| formula | space group | method | remark | result |
|---|---|---|---|---|
| Ag2 Cu2 Fe5 Na1 Se10 | I-4, #82 | r2SCAN | - | ρ 5.14 g/cm3; decomposition energy (negative if stable) 35 meV/atom; atomization energy per atom 3.57 eV/atom |
| Ba2 Co2 O5 | I4_1/amd, #141 | a test of r2SCAN's magnetic order (no splitting calculated) | not an altermagnet | average altermagnetic splitting ⟨ΔE⟩ from HSE06 0.000 eV |
| (11-1)-oriented double perovskite Ca2ScOsO6 surface | - | r2SCAN | - | γ_surf 1.47 J/m² |
| Ag2 As1 Li1 O4 | P-42c, #112 | r2SCAN | - | electronic contribution to the dielectric constant from r2SCAN 4.10 |
| Au4 S1 | Pm, #6 | r2SCAN+rVV10 | - | cell volume per atom 19.7 Å3/atom |
| Au1 Mn1 Nb1 S4 | P4/nmm, #129 | r2SCAN+rVV10 | - | ρ 5.87 g/cm3; decomposition energy (negative if stable) 275 meV/atom; atomization energy per atom 4.38 eV/atom; total density of states (TDOS) at E_F 0.36 per eV per atom |
| N1 O7 Ta2 | Pm, #6 | r2SCAN+rVV10 | - | cell volume per atom 14.7 Å3/atom |
| Mg2 O3 V1 | P2_1/m, #11 | r2SCAN+U | - | formation energy -2.74 eV/atom |